Simulation summary

amorphous InGaZnO₄ with a low mass density of 5.24 g cm⁻³, Zn atom (bonded to 4 O; 2.37 Å from the defect) at interstitial H (charge -1; as a hydroxyl; nearest metals Zn at 2.4 Å, Zn at 2.4 Å, Ga at 2.7 Å, In at 3.0 Å and Zn at 3.4 Å)
functional: LAK on r²SCAN geometries
remark: such values missed their lab check; a learned potential made the glass; metals trap two of the electrons, and in HSE06 such forms are almost never as stable as charge +1; includes a lasting rearrangement of the glass
⁶⁷Zn C_Q: 14.6 MHz